Calculated properties

## Na2MgZnAs2 in P-4m2, no. 115, biaxial ε_∥ = +2%, (001) plane
HSE06@PBE results
calculated smallest direct gap: 1.251 eV